Calculations on an F atom (bonded to Nb) of intact adsorbed NbF5 on α-cristobalite SiO₂(101) slab with single (Q3) silanols at a coverage of 4.9 nm⁻² (coverage 0.61 per nm²) with r2SCAN+rVV10 yield a d(F–Nb) of 1.84 angstrom and a height h above the top non-H atom of the adsorbate-free slab of 3.8 angstrom.